Calculated properties

We ran r²SCAN on the (100) surface of Ni2InSb [Pmn21] (5.8 Å film) (remark: doubtful: it includes the strain energy of another functional's geometry) and found that its specific surface energy is 1.2 J m-2.